At the r²SCAN level, Nb₅ZrCN₅ in P3m1, No. 156 (at 8 GPa) shows a unit cell dimension a of 3.127 angstrom, a lattice parameter c of 15.27 angstrom, a mass density of 8.189 g/cm³, a mean nearest-neighbor separation of 2.191 angstrom and a ⟨d_NN⟩ (Zr site, 6-fold coordination) of 2.239 angstrom. According to rev-vdW-DF2, CrSe₂ (chromium diselenide) in P3̄m1, No. 164 (-0.75% (0001) biaxial strain) has a unit cell dimension a of 3.461 angstrom, a lattice parameter c of 5.673 angstrom, a mass density of 5.923 g/cm³, a mean nearest-neighbor separation of 2.474 angstrom, a shortest Se–X distance (X in the first shell) of 2.474 angstrom and a maximum first-shell Se–neighbour separation r_max of 2.474 angstrom. Measurements on unstrained CrSe2 (octahedral coordination, P-3m1) find a = 3.399, c = 5.915 Å. At the GGA-PBEsol level, cubic perovskite barium titanate shows a unit cell dimension a of 3.984 angstrom, a mass density of 6.122 g/cm³, a mean nearest-neighbor separation of 2.157 angstrom, a shortest Ti–X distance (X in the first shell) of 1.992 angstrom and a maximum first-shell Ti–neighbour separation r_max of 1.992 angstrom. When BaTiO3 (Pm-3m) is measured, a = 3.98 Å (E2_1 (perovskite type)) and the density is 6 g/cm³ (cubic perovskite, approximate). At the r²SCAN level, InH2F in P4/mmm shows a unit cell dimension a of 3.753 angstrom, a lattice parameter c of 4.290 angstrom, a mass density of 3.733 g/cm³, a mean nearest-neighbor separation of 1.944 angstrom, a shortest H–X distance (X in the first shell) of 1.876 angstrom and a maximum first-shell H–neighbour separation r_max of 1.876 angstrom. At the rev-vdW-DF2 level, 2H-molybdenum ditelluride in P6₃/mmc, No. 194 (at 1.5 GPa) shows a unit cell dimension a of 3.510 angstrom, a lattice parameter c of 13.76 angstrom, a mass density of 7.944 g/cm³, a mean nearest-neighbor separation of 2.723 angstrom, a shortest Te–X distance (X in the first shell) of 2.723 angstrom and a maximum first-shell Te–neighbour separation r_max of 2.723 angstrom. Measurements on MoTe2 (2H, P63/mmc) at ambient pressure find a = 3.517 Å. Measurements on MoTe2 (hexagonal, P63/mmc) at ambient pressure find a density of 7.7 g/cm³ (298 K). At the GGA-PBEsol level, Sb₂WO₆ in Aea2, No. 41 (+1.5% (010) biaxial strain) shows a unit cell dimension a of 5.394 angstrom, a b-axis lattice constant of 16.50 angstrom, a lattice parameter c of 5.502 angstrom, a mass density of 7.098 g/cm³, a mean nearest-neighbor separation of 1.936 angstrom and a shortest Sb–X distance (X in the first shell) of 2.048 angstrom. In the lab, unstrained Sb2WO6 (tungstibite, P21212) shows a density of 6.9 g/cm³ (single crystal). At the GGA-PBE level, Ta2W3MoN6 in P3m1 (+3% biaxial strain in the (11-20) plane) shows a unit cell dimension a of 3.057 angstrom, a lattice parameter c of 19.39 angstrom, a mass density of 11.97 g/cm³, a mean nearest-neighbor separation of 2.030 angstrom, a shortest W–X distance (X in the first shell) of 1.999 angstrom and a maximum first-shell W–neighbour separation r_max of 2.135 angstrom. According to rev-vdW-DF2, AlSbNP in P3m1 has a unit cell dimension a of 3.328 angstrom, a lattice parameter c of 8.121 angstrom, a mass density of 4.130 g/cm³ and a mean nearest-neighbor separation of 2.221 angstrom.